We ran r2SCAN-D4//ωB97X-D3(BJ) on gaseous Cu(NH2)2Cl (remark: spin-contaminated) and found that its energy of the triplet relative to the singlet is 19.2 kJ/mol. We ran ωB97M-V//PBE0-D3(BJ) on gaseous HfBr2 (remark: spin-contaminated) and found that its energy of the triplet relative to the singlet is 47.8 kJ/mol. When gaseous NiMe2(tmeda) (tmeda: tetramethylethylenediamine) is calculated with PBE0-D3(BJ), the energy of the triplet relative to the singlet is 31.5 kJ/mol. When gaseous HfEt2 is calculated with r2SCAN-D4//PBE0-D3(BJ), the energy of the triplet relative to the singlet is 26.3 kJ/mol. We ran PW6B95-D3(BJ)//ωB97X-D3(BJ) on gaseous Rh(hfac)(CO) (hfac: hexafluoroacetylacetonate) and found that its energy of the triplet relative to the singlet is 30.1 kJ/mol. When gaseous CoHCl(CO)2(NO) is calculated with PBE0-D3(BJ)//ωB97X-D3(BJ) (remark: spin-contaminated), the energy of the triplet relative to the singlet is 39.7 kJ/mol. We ran ωB97M-V//PBE0-D3(BJ) on gaseous YI and found that its energy of the triplet relative to the singlet is 58.4 kJ/mol. When gaseous [V(iPr)4]2 is calculated with PBE0-D3(BJ) (remark: a ground state's spin is unsure), the energy of the triplet relative to the singlet is 0.0 kJ/mol. When gaseous Ru(nacnac)2 (nacnac: N,N'-dimethyl-2,4-pentanediiminato) is calculated with ωB97M-V//PBE0-D3(BJ) (remark: a ground state's spin is unsure), the energy of the triplet relative to the singlet is 11.2 kJ/mol. When gaseous [Mo(NH2)5]2 is calculated with PBE0-D3(BJ) (remark: a ground state's spin is unsure), the energy of the triplet relative to the singlet is 0.3 kJ/mol. We ran ωB97M-V//ωB97X-D3(BJ) on gaseous Mo(CH2SiH2CH2SiH2N(CH3)2)(N(CH3)2)3 and found that its energy of the triplet relative to the singlet is 12.0 kJ/mol. We ran PBE0-D3(BJ)//ωB97X-D3(BJ) on gaseous MoH2CpI and found that its energy of the triplet relative to the singlet is 28.8 kJ/mol. When gaseous HfCl2 is calculated with r2SCAN-D4//PBE0-D3(BJ), the energy of the triplet relative to the singlet is 16.6 kJ/mol. We ran ωB97M(2)//PBE0-D3(BJ) on gaseous [VEt4]2 (remark: a ground state's spin is unsure; a species has a lower, rearranged form) and found that its energy of the triplet relative to the singlet is 0.1 kJ/mol. We ran ωB97M-V//PBE0-D3(BJ) on gaseous TaF3 and found that its energy of the triplet relative to the singlet is 56.2 kJ/mol. We ran PW6B95-D3(BJ)//ωB97X-D3(BJ) on gaseous Ir(CH3O)Cl2 (remark: a ground state's spin is unsure; strong spin-orbit coupling is left out) and found that its energy of the triplet relative to the singlet is 11.3 kJ/mol. When gaseous RuO(chd)(CO)2 (chd: 1,3-cyclohexadiene) is calculated with PBE0-D3(BJ)//ωB97X-D3(BJ) (remark: a species has a lower, rearranged form), the energy of the triplet relative to the singlet is 41.6 kJ/mol. When gaseous Ni(SiH2Cl)(tmeda)Cl (tmeda: tetramethylethylenediamine) is calculated with r2SCAN-D4//ωB97X-D3(BJ), the energy of the triplet relative to the singlet is 29.6 kJ/mol. When gaseous Ni(dmap)2 (dmap: 1-dimethylamino-2-propoxide) is calculated with PW6B95-D3(BJ)//ωB97X-D3(BJ), the energy of the triplet relative to the singlet is 12.9 kJ/mol. When gaseous Rh(NH2NH)Cl2 is calculated with PBE0-D3(BJ)//ωB97X-D3(BJ), the energy of the triplet relative to the singlet is 23.2 kJ/mol. We ran PBE0-D3(BJ) on gaseous Ni(dmae)2 (dmae: 2-dimethylaminoethoxo) (remark: a ground state's spin is unsure) and found that its energy of the triplet relative to the singlet is 6.6 kJ/mol. We ran ωB97M-V//ωB97X-D3(BJ) on gaseous Rh(SiCl3)Cl2 (remark: a ground state's spin is unsure) and found that its energy of the triplet relative to the singlet is 6.4 kJ/mol. When gaseous RhBr3 is calculated with ωB97M(2)//PBE0-D3(BJ) (remark: a ground state's spin is unsure), the energy of the triplet relative to the singlet is 14.8 kJ/mol and the energy of the quintet relative to the singlet is 43.6 kJ/mol. When gaseous Os(CO)3 is calculated with r2SCAN-D4//PBE0-D3(BJ), the energy of the triplet relative to the singlet is 36.2 kJ/mol.